DFT results

| crystal | symmetry | method | remark | top optical phonon [cm⁻¹] |
|---|---|---|---|---|
| Al₃GaS₄Te₂ | Cm | SevenNet-0 (machine-learned potential) | without LO-TO splitting | 463 |